First-principles data

crystal & space group & system & theory & remark & result \\
\hline
triclinic AuCdF5 & P-1, #2 & -0.75% biaxial strain in the (001) plane & GW (G0W0@HSE06) & - & calculated smallest direct gap 7.130 eV \\
Sr2Pt4AgSb3 & P-4m2 & -4.5% uniaxial strain along [001] & r²SCAN & - & calculated band gap 0.0 eV \\
monoclinic Sn2PdBa & C2/c, #15 & - & PET-MAD-S 1.6 (machine-learned potential) & - & lowest optical phonon at the zone centre (negative if imaginary) 25.14 cm⁻¹ \\
trigonal Ge5SnS5Se & P3m1, #156 & at 6 GPa & r²SCAN & - & volume 19 Å³ per atom \\
tetragonal Ni2TaMg & P4/mmm, #123 & - & GGA-PBEsol & - & elastic constant C13 72.29 GPa; elastic constant C33 170.6 GPa; elastic constant C44 51.72 GPa; Poisson's ratio (Hill average) 0.299; longitudinal speed of sound in a polycrystal 4.524 km/s; transverse speed of sound in a polycrystal 2.424 km/s \\
monoclinic AlSc4SeS2 & P2/m, #10 & - & HSE12s & - & calculated band gap 0.0 eV \\
orthorhombic LuGaO3 & Cmcm, #63 & - & AM05 & - & mean electron effective mass 0.31 electron masses \\
tetragonal In2PdF5 & P4/mmm, #123 & - & r²SCAN & - & density 4.792 g/cm³; mean distance to the nearest neighbour 2.234 Å; lattice constant a 5.938 Å; lattice constant c 4.236 Å; mean distance from the In site to its 10 nearest neighbours 2.982 Å \\
monoclinic ordered YGa0.5Al0.5N2 & C2/m, #12 & +0.5% uniaxial strain along [010] & HSE & - & lattice constant a 10.41 Å; lattice constant b 3.252 Å; lattice constant c 5.574 Å; density 5.922 g/cm³; mean distance to the nearest neighbour 2.198 Å; shortest distance from N to its first shell of neighbours 2.125 Å \\
alpha-CF4 & C2/c & at 8 GPa & GLLB-SC & - & mean electron effective mass 0.72 electron masses \\
wurtzite-derived Mg2SbN3 & Cmc21, #36 & - & GGA-PBEsol & - & elastic Debye temperature 511.1 K \\
C2H10N2O5 & P21212 & at 8 GPa & r2SCAN+D3(BJ) & doubtful & hole mass (harmonic mean over directions) 2.511 m_e \\